DFT results

Compound, System, Functional, Remark, Result
clean tantalum (110) surface, "ordered monolayer of the alkyne C12H5F17 (R-C≡CH → RCC* + ½ H2, R = 1H,1H,2H,2H-perfluorodecyl), 2.61 molecules/nm², 1 per cell", BEEF-vdW on rev-vdW-DF2 geometries, this kind of calculation missed its lab check; such changes were mostly too negative, change in work function on coating 0.01 eV
amorphous La2Si2O7 with one added Ni atom, "defect charge 0, ensemble average over cells", DD-PBE0 on r²SCAN geometries, not checked against measurements; a learned potential made the glass, barrier to migrate 10 Å from its lowest site 1.93 eV